{"formula": "CHCHO adsorbed on Ir(111)", "xc": "rev-vdW-DF2", "q_Bader(ads) [e]": -0.39, "work function change upon adsorption at one adsorbate per 1.03 nm² [eV]": -0.59, "highest harmonic wavenumber of the adsorbate [1/cm]": 2987}
{"formula": "Al(acac) adsorbed on Al-terminated θ-CuAl2(001)", "case": "acac: acetylacetonate", "xc": "rev-vdW-DF2", "remark": "the surface itself rearranges", "q_Bader(ads) [e]": -1.74, "work function change upon adsorption at one adsorbate per 1.46 nm² [eV]": -0.43, "highest harmonic wavenumber of the adsorbate [1/cm]": 3064}
{"formula": "adsorbed CH₃NC on the Ru/Si-terminated (110) surface of CsCl-type RuSi", "xc": "rev-vdW-DF2", "q_Bader(ads) [e]": -0.03, "work function change upon adsorption at one adsorbate per 0.97 nm² [eV]": -1.37, "highest harmonic wavenumber of the adsorbate [1/cm]": 3010}
{"formula": "atomic Si adsorbed on Si-terminated IrSi(011) (axes b < a < c)", "xc": "rev-vdW-DF2", "q_Bader(ads) [e]": 0.54, "work function change upon adsorption at one adsorbate per 1.57 nm² [eV]": -0.05, "highest harmonic wavenumber of the adsorbate [1/cm]": 278}